According to hybrid DFT (HSE06), TiTcPtGa [F-43m, No. 216] has a calculated least direct gap of 0.39 eV, a calculated band gap with spin-orbit coupling of 0.39 eV and a calculated least direct gap with spin-orbit coupling of 0.39 eV.
At the hybrid DFT (HSE06) level, Cs2KBr3 [P-3m1, No. 164] shows a calculated band gap of 5.52 eV.
At the r²SCAN+rVV10 level, C18H20CdN6O8 [P-1, No. 2] shows a field gradient Vzz (Cd) of -6.22 ×10²¹ V/m² and a field gradient's asymmetry (Cd) of 0.74.
According to DFT (r2SCAN), Ti6CON [P4_2nm, No. 102] has an electrons per atom (filled shells, Ti 3d) of 2.8, a band centre from the Fermi level (filled shells, Ti 3d) of -1.99 eV, an electrons per atom (filled shells, C 2p) of 3.4, a band centre from the Fermi level (filled shells, C 2p) of -3.82 eV, an electrons per atom (filled shells, O 2p) of 4.9 and a band centre from the Fermi level (filled shells, O 2p) of -7.71 eV.
At the r²SCAN+rVV10 level, C22H28F2O9 [C2, No. 5] shows an elastic constant (C44) of 5.6 GPa, an elastic constant (C55) of 9.7 GPa, an elastic constant (C66) of 5.3 GPa, an elastic constant (C15) of -3.9 GPa, an elastic constant (C25) of -1.5 GPa and an elastic constant (C35) of -7.8 GPa.
At the DFT (r2SCAN) level, La2CuZn16 [R3m, No. 160] shows a unscreened plasma energy of free electrons of 3.73 eV, a lowest plasmon of 12.41 eV, a plasmonic quality −ε1/ε2 at 633 nm of 0.14, a sunlight absorbed by an opaque piece of 33 %, a daylight through a 10 nm film of 13 % and a width of hyperbolic range of 0.00 eV.
According to DFT (r2SCAN), Hf3Se [Cmcm, No. 63] has a unscreened plasma energy of free electrons of 3.00 eV, a least unscreened plasma energy over polarisations of 2.56 eV, a lowest plasmon of 19.44 eV, a sunlight absorbed by an opaque piece of 45 %, a daylight through a 10 nm film of 18 % and a width of hyperbolic range of 0.00 eV.
According to DFT (r2SCAN), YNbNi10 [Pmmm, No. 47] has a volume of 12.6 Å³ per atom.
According to DFT (r2SCAN), Cu2PdSn [Pmmn, No. 59] has a states at the Fermi level of 0.35 per eV per atom.
Experimentally, Nd2Sn2O7 (Fd-3m) has a band gap of 3.5 eV (pyrochlore). At the hybrid DFT (HSE06) level, pyrochlore Nd2Sn2O7 (remark: 4f levels left out) shows a calculated band gap of 4.45 eV.
At the DFT (r2SCAN) level, VCrAl [P3m1, No. 156] shows a largest spin moment within a sphere of 2.07 μB.
According to r²SCAN+rVV10, La2Ge2Se [R-3m, No. 166] has a mean Bader basin volume (La) of 23.5 Å³, a mean Bader basin volume (Ge) of 23.8 Å³ and a mean Bader basin volume (Se) of 34.0 Å³.